Calculations on MgCoZrP3O12 (R3c, No. 161) with r2SCAN+U yield a net magnetic moment μ of 0.00 μB per atom.